First-principles data

compound  symmetry  theory  density of states within about 0.2 eV of the Fermi level [states/eV per atom]
rhombohedral Ni4AgCuSn2  R-3m  DFT (LDA)  0.556